clean (0001) surface of β-Si3N4, C atom (bonded to N and 3 C; C-N 1.50 Å, C-C 1.53 Å) of intact adsorbed W(NtBu)2(NMe2)2, surface concentration Γ = 0.67 nm⁻² by r2SCAN on r2SCAN+rVV10 geometries (remark: the surface is metastable, as it has a lower form; partly dissociated, with a bond stretched by over 18%) => ground-state q_Bader(C) 0.38 e, C Bader charge (core-hole state, incl. hole charge) -0.68 e, extra electrons in the adsorbate's Bader volumes with the core hole relative to the ground state (overestimate of charge transfer) 0.22